LiC₁₂ (space group #191), freestanding sheet, 1L / r2SCAN+D3(BJ) / electron work function: 3.29 eV
CoSn₈ (10-10) (space group #189), slab thickness = 13.9 Å / PBEsol / electron work function: 4.29 eV